First-principles data

formula & system & method & remark & E$_{em}$ for electron capture at q = +3 (vertical, if radiative) [eV] \\
\hline
baddeleyite-type HfO$_2$ & Cu interstitial, total magnetization (μB): 0 for q = +3, 1 for q = +2 & DFT-r2SCAN & such energies were too low in their lab check & 3.35 \\